Simulation summary

We ran DFT-PBEsol on InGaAl2AsP2Sb [Pm, monoclinic] ([001]–[010] shear strain: +2.25%) and found that its total energy per atom referenced to zero strain is 1.069 meV per atom and its σ_shear is 0.628 GPa.
We ran DFT-PBEsol on a nanosheet of GaSe and found that its E_vac − E_CBM is 3.76 eV.